Computed values

Q: What does RPBE ΔSCF on r2SCAN+rVV10 geometries give for a surface Mo atom (bonded to 2 O and 10 Mo, and to Ge of the adsorbate; 1.1 Å below the adsorbate-free surface's top heavy atom) beside reacted GeH4 (split into GeH3 (on Mo) and H (on Mo)) on 0.5 ML O(3-fold hollow)/Mo(110)-(2×1) (adsorbed at an areal density of 0.89/nm²) (remark: its lab check passed, but had no case like this; other products may be lower)?
A: The binding energy Eb of the molybdenum 3d5/2 level with respect to the Fermi energy after calibration to one experimental line is 228.19 eV and the Mo 3d5/2 chemical shift referenced to the substrate's own Mo 3d5/2 line is 0.29 eV.